{"compound": "Sr3Ca2Pt2 intermetallic", "space_group": "C2/c", "method": "DFT-r2SCAN", "states at Fermi level with spin-orbit coupling [per eV per atom]": 0.53}
{"compound": "Mg3Pd2Hg3 intermetallic", "space_group": "P-62m", "method": "DFT-r2SCAN", "states at Fermi level with spin-orbit coupling [per eV per atom]": 0.24}
{"compound": "HfCoP (hafnium cobalt phosphide)", "space_group": "P2_1/m", "method": "DFT-r2SCAN", "resistivity times mean free path along worst axis [×10⁻¹⁶ Ω m²]": 53.6}
{"compound": "Rb3CuHg2Cl9 (rubidium copper mercury chloride)", "space_group": "P-3m1", "method": "r²SCAN+rVV10", "states at Fermi level with spin-orbit coupling [per eV per atom]": 0.11}
{"compound": "ScTi3Ga3 intermetallic", "space_group": "P6_3/m", "method": "DFT-r2SCAN", "nearest neighbours (Ti–Ga) [Å]": 2.61, "nearest neighbours (Sc–Ga) [Å]": 2.85}
{"compound": "hexagonal calcium monoaluminate", "method": "DFT-r2SCAN", "mean Bader charge (Ca) [e]": 1.64, "mean Bader charge (Al) [e]": 2.56, "mean Bader charge (O) [e]": -1.69}
{"compound": "La3Pt2Ga3 intermetallic", "space_group": "P-62m", "method": "DFT-r2SCAN", "reflectance (450 nm) [%]": 45, "reflectance (550 nm) [%]": 60, "reflectance (633 nm) [%]": 66, "reflectance (650 nm) [%]": 66}
{"compound": "Si3As4", "space_group": "P-43m", "method": "DFT-r2SCAN", "mean Bader charge (Si) [e]": 1.00, "mean Bader charge (As) [e]": -0.75}